Computed values

Calculations on interstitial Co diffusion in ordered ferroelectric hafnium zirconate (q = +3) with r²SCAN (remark: At the highest saddle the closed shell isn't the lowest electronic state; If the spin changes on the way, to 2 unpaired electrons, the barrier in r2SCAN in the smaller cell could be as low as 3.18 eV; If the spin changes on the way, to 4 unpaired electrons, the barrier in r2SCAN could be as low as 2.86 eV; If the spin changes on the way, to 4 unpaired electrons, the barrier in HSE06 could be as low as 2.88 eV; this method missed its lab check) yield a migration barrier along [1 0 0] of 3.62 eV.
With r²SCAN, we obtain for interstitial Ru diffusion in zinc monoselenide (q = +2) (remark: The program warned of excitonic_instability at the lowest form or on the highest hop, so an electronic state may not be the lowest; At the highest saddle the closed shell isn't the lowest electronic state; If the spin changes on the way, to 2 unpaired electrons, the barrier in r2SCAN in the smaller cell could be as low as 1.50 eV; If the spin changes on the way, to 4 unpaired electrons, the barrier in r2SCAN could be as low as 1.34 eV) an E_m (3D) of 2.13 eV.
Calculations on interstitial O in Nd(SO4)(OH) (space group P21/c) with r2SCAN with HSE06 band edges (remark: 4f levels left out) yield a (2+/+) CTL above the VBM of 1.06 eV, a (2+/+) CTL below the CBM of 6.33 eV, a (+/0) CTL above the VBM of 2.13 eV, a (+/0) CTL below the CBM of 5.26 eV, a (0/-) CTL above the VBM of 3.50 eV and a (0/-) CTL below the CBM of 3.88 eV.
With r2SCAN+rVV10, we obtain for Rb₂PuI₆ (rubidium plutonium iodide) (space group P1̄) a shortest Pu–I bond length of 2.98 Å and a shortest Rb–I bond length of 3.74 Å.
With r²SCAN, we obtain for Va_Mg× in Mg₂VO₃(PO₄) (space group Cm) (Mg-rich) a formation energy of the unrelaxed defect of 11.17 eV and a change in total magnetic moment of 2 Bohr magnetons.
Calculations on the H-lanthanum orthoborate (101̄) surface (space group P2₁/m) (terminated by 2 O, with B beneath) with r²SCAN yield an isotropic surface stress f (tensile positive) of 0.2 N/m.
With HSE06, we obtain for Mg_Y in Y₂ScN₃ (yttrium scandium nitride) (space group P3̄m1) a (0/-) CTL above the VBM of 0.00 eV and a (0/-) CTL below the CBM of 0.99 eV.
Calculations on a (001) slab of MgPd₅Te (magnesium palladium telluride) (space group P4/mmm) (terminated by a half-occupied layer of Te, with 2 Pd beneath) with r²SCAN yield an isotropic surface stress f (tensile positive) of 1.7 N/m.
With DD-RSH-CAM, we obtain for C_N in Mg₂SnGeN₄ (space group Pmn2₁) (site 4b at 0.23 0.82 0.11) a (3+/2+) CTL above the VBM of 0.66 eV, a (3+/2+) CTL below the CBM of 2.63 eV, a (0/-) CTL above the VBM of 2.32 eV and a (0/-) CTL below the CBM of 0.97 eV.
With r²SCAN, we obtain for a (121) slab of Y-Ag-Sn compound Y₃Ag₄Sn₄ (space group Immm) (Ag-terminated, with Sn beneath) an isotropic surface stress f (tensile positive) of 1.2 N/m.
Calculations on Ir/V site exchange in A15 V₃Ir (charge: 0) with r²SCAN yield an energy cost of swapping two nearby atoms of 1.54 eV.
With r2SCAN+rVV10, we obtain for ZrSnSe₂S₂ (space group Pmn2₁) a convex hull distance ΔE_hull of 91 meV atom⁻¹, a cohesive energy of the solid of 4.53 eV atom⁻¹, a ρ of 4.79 g/cm^3 and an E_form (SOC) of -1.027 eV atom⁻¹.
With r2SCAN+rVV10 with HSE06 band edges, we obtain for Dy on Cd's site in wurtzite CdS (space group P63mc) (remark: further charges may be stable; 4f levels left out) a (+/0) CTL above the VBM of 2.20 eV and a (+/0) CTL below the CBM of 0.03 eV.
With HSE06, we obtain for the Sc_Si-Oᵢ associate in 4H-carborundum a metastable (2-/3-) CTL above the VBM of 2.08 eV and a metastable (2-/3-) CTL below the CBM of 1.06 eV.
With r2SCAN+U, we obtain for V_Ba× in Ba₂CoSi₂O₇ (space group P4̄2₁m) (Ba-rich) a change in total magnetic moment of 0.0 Bohr magnetons.
With r²SCAN, we obtain for V_Hf× in HfNb₂C₂ (hafnium niobium carbide) (space group Immm) (Hf-rich) a formation energy of the unrelaxed defect of 6.28 eV and a change in total magnetic moment of 0.0 Bohr magnetons.
With r2SCAN+rVV10, we obtain for Ba₆RhN (barium rhodium nitride) (space group C2/m) a shortest Ba–N bond length of 2.76 Å and a shortest Ba–Rh bond length of 2.98 Å.
With r2SCAN with HSE06 band edges, we obtain for V_Ag in TmAgSe₂ (thulium silver selenide) (space group P2₁2₁2₁) (in the growth that favours it most) a formation energy (charge 0, Fermi level at VBM) of 0.61 eV and a formation energy (charge -1, Fermi level at VBM) of 0.64 eV.
With r2SCAN+rVV10, we obtain for the cubic CaAuBi (111) surface (Bi-terminated, with Au beneath) an E_vac − E_F of 5.04 eV.
Calculations on the Hf_Ge-V_O associate in α-quartz germanium(IV) oxide with HSE06 yield a (2+/0) CTL above the VBM of 3.29 eV and a (2+/0) CTL below the CBM of 2.18 eV.
With r2SCAN with HSE06 band edges, we obtain for Al vacancy in Ba2AlNbO6 (space group Fm-3m) (in the growth that favours it most) an E_form (E_F at midgap) of 1.14 eV.
Calculations on N_O in barium hydroxide bromide (space group Pnma) with r2SCAN with HSE06 band edges yield a (2+/+) CTL above the VBM of 1.40 eV, a (2+/+) CTL below the CBM of 4.35 eV, a (+/0) CTL above the VBM of 2.41 eV, a (+/0) CTL below the CBM of 3.34 eV, a (0/-) CTL above the VBM of 3.26 eV and a (0/-) CTL below the CBM of 2.49 eV.
With r²SCAN, we obtain for a (312) slab of Mo-Al compound MoAl₃ (space group C2/m) (MoAl₃-terminated, with MoAl₃ beneath) an isotropic surface stress f (tensile positive) of 1.9 N/m.
Calculations on a (010) slab of Co-Al compound Co₅Al₃ (space group Cmmm) (Co₃Al-terminated, with Co₂Al₂ beneath) with r²SCAN yield an E_vac − E_F of 4.89 eV.